Computed values

According to r2SCAN+rVV10//rev-vdW-DF2, the reaction CH3CHCH2* → CH2CHCH2* + H* on Mo(110) (remark: not checked against measurements) has a reaction energy (each species adsorbed separately) of -0.79 eV.

At the ωB97M-V/SMD//B3LYP-D4 level, the aqueous oxidation of the Ge-Ge bond of Ge(SiH3)2(OH)-GeH3 (a cluster model of SiGe) by HO2⁻ (3 further explicit waters, etchant at 1 mol/L, one-step oxidation) (remark: this method missed its lab check; the change with temperature is unreliable; ωB97M-V's barriers for Ge and SiGe are far above those from measured etch rates) shows a Gibbs energy barrier at 80 °C (largest rise from the reactants or any minimum reached first) of 89.4 kJ/mol and a log10 of the Eyring rate per bond in s⁻¹ (80 °C, 1 mol/L of etchant) of -0.4.

At the r2SCAN meta-GGA level, an O atom (bonded to 1 Ga and 2 Zn; to 2 Ga and 1 Zn without the defect; 1.65 Å from the defect) at an O vacancy (charge +2; the missing O was bonded to 1 In, 1 Ga and 1 Zn; nearest metals Ga at 1.8 Å, Zn at 1.8 Å, In at 2.2 Å, Zn at 2.8 Å and Zn at 3.3 Å) in amorphous InGaZnO4 of low density (5.53 g/cm³) (remark: not checked against measurements; a learned potential made the glass; without the cell's charged background, about 0.2 eV higher per unit of positive charge; with the core hole its sign may differ) shows an initial-state O 1s binding-energy shift (relative to its element's mean in the defect-free film) of 0.04 eV and an initial-state O 1s binding-energy shift (relative to the same atom without the defect) of -0.09 eV.

According to B2GP-PLYP-D3(BJ)//ωB97X-D3(BJ), the gas-phase dissociative electron attachment e⁻ + GeMe(NH2)3 → Ge(NH2)3 + CH3⁻ (remark: not checked against measurements) has a thermochemical threshold energy at 0 K of 3.34 eV.

According to harmonic transition-state theory on rev-vdW-DF2, the reaction Co(tmeda)Cl2* → CoCl2* + tmeda* on Co/Si-terminated CoSi(100) (tmeda: tetramethylethylenediamine) (remark: this method missed its lab check on barriers; no saddle, and the path may rise further) has a log10 of the forward rate constant in s⁻¹ (200 °C) of 12.3, a log10 of the forward rate constant in s⁻¹ (300 °C) of 12.5, a log10 of the forward rate constant in s⁻¹ (400 °C) of 12.6, a log10 of the backward rate constant in s⁻¹ (300 °C, per site at unit coverages) of 10.5 and a log10 of the reaction probability per collision from the gas (300 °C) of 0.0.

According to ωB97M-V//ωB97X-D3(BJ), the gas-phase dissociation OiPr → MeCHO + CH3 (parent molecule: isopropoxyl radical) (remark: not checked against measurements) has a bond dissociation energy at 0 K of 0.29 eV.

According to RPBE, the Σ27 (115)[1-10] symmetric tilt grain boundary in rock-salt HfN (remark: not checked against measurements) has a work of separation of 1.63 J/m².

At the TASK level, Ga on As's site near the interface of pseudomorphic Al0.25Ga0.75As on GaAs(001) (4.9 Å into the Al0.25Ga0.75As from interface 1, at a site bonded to 1 Al + 3 Ga) (remark: one site in one model; shallow levels aren't counted) shows a stable charge with the Fermi level at the VBM of GaAs of 0.00 e and a stable charge with the Fermi level at the CBM of GaAs of -2 e.

At the LDA on r2SCAN geometries level, the intrinsic stacking fault (ISF) on (111) in ZnS (space group F4̄3m, #216) (remark: the same calculation in r2SCAN missed its lab check) shows a fault energy of 16.3 mJ/m².

At the r2SCAN meta-GGA level, a Zn atom (bonded to 4 O; 2.98 Å from the defect) (the lower in coupling of 2 such) at an O vacancy (charge 0; the missing O was bonded to 2 In and 2 Zn; nearest metals In at 1.5 Å, Zn at 1.9 Å, In at 2.6 Å, Zn at 3.0 Å and Zn at 3.0 Å) in amorphous InZnO_x (In/Zn = 1/2) (remark: such values missed their lab check; a learned potential made the glass) shows a quadrupole coupling C_Q of ⁶⁷Zn of 17.0 MHz and a field-gradient asymmetry η of 0.70.

According to rev-vdW-DF2, B substituting for one Si atom in the top layer of the Ni/Si-terminated NiSi(010) surface (axes b < a < c) (remark: this method missed its lab check on pure metals; run without spin, though it may be magnetic) has a substitution energy (B taken from gaseous BH3 minus 3/2 H2, Si returned to solid Si) of -0.13 eV and a segregation energy (from the like site 5.0 Å deep, negative if this site is favored) of -0.25 eV.

At the a mean-field microkinetic model on optB88-vdW//rev-vdW-DF2 (worse than guessing on published processes) level, thermal ALD of Ir on Ir(111) from Ir(acac)(CO)2, then N2O (doses: 10 Pa for 2 s then 100 Pa for 10 s, with 5 s purges, acac: acetylacetonate) (remark: this model missed its lab check; the model has no sink for the precursor's carbon, so any that stays limits growth; self-limited growth, with solid C favoured) shows a net Ir growth per cycle (200 °C) of 0.98 atoms/nm².